According to r2SCAN on r2SCAN+rVV10 geometries, the reaction Si-O + CH3OH → Si-OCH3 + H-O of one molecule with one Si-O bond in organosilicate glass (SiCOH) with two methyl groups to three Si (modelled as Si27C18O45H54) (at one 1.62 Å bond picked as typical, with the attacked Si bonded to 3 O and 1 C, and the leaving O to 2 Si at an angle of 150° to the bond) (remark: not checked against measurements; the glass is a bond-switching model) has an energy of the molecular precursor state relative to the gas-phase molecule plus the empty glass of -0.12 eV.
According to r²SCAN, an O atom (bonded to 2 Ga and 1 Zn; 3.50 Å from the defect) at interstitial H (charge +1; as a hydroxyl; nearest metals Ga at 2.5 Å, Zn at 2.6 Å, Ga at 2.8 Å, Ga at 3.4 Å and Zn at 3.5 Å) in amorphous Ga-Zn oxide (Ga:Zn = 5:1) (remark: such values missed their lab check; a learned potential made the glass; includes a lasting rearrangement of the glass) has a ¹⁷O quadrupolar coupling constant C_Q of -4.89 MHz and an asymmetry ηQ of the quadrupole coupling tensor of 0.79.
At the r²SCAN level, a Ga atom (with a share of the trapped electrons; neighbours O at 1.88, 1.94 and 1.97 Å; nearest metal Zn at 2.44 Å; 1.76 Å from the defect) at an O vacancy (charge 0; the missing O was bonded to 1 In, 1 Ga and 2 Zn; nearest metals Zn at 1.7 Å, Ga at 1.8 Å, Zn at 2.3 Å, In at 2.4 Å and Zn at 2.9 Å) in amorphous InGaZnO4 generated with a cooling rate of 3 K/ps (remark: a learned potential made the glass) shows a s-electron gain inside the atomic sphere vs. the same atom with no defect of 0.12.
At the PBE0-D3(BJ) level, the gas-phase reaction ZnEt2 + NH3 → ZnEt(NH2) + C2H6 (remark: not checked against measurements) shows a ΔH_298K for the reaction of -46.2 kJ/mol and a reaction entropy ΔSr (298 K, 1 bar) of 7 J/(mol K).